First-principles data

With r2SCAN+rVV10, we obtain for the etch step (*Si)(*SiH)2SiI + I(g) → (*SiH)2SiI2 + *Si• (I• breaking the Si-Si back bond) on mono-H-terminated Si(110), one H per top-layer Si (lateral cell area of 1.25 nm²) a bond distance of the new Si–I bond in the final state of 2.49 angstrom.